Compound, Space group, Method, Bulk modulus [GPa]
monoclinic MgCu₂SiSeS₃, Cm, DFT (r2SCAN), 77
V4W5Mo2, C2/m, DFT (r2SCAN), 268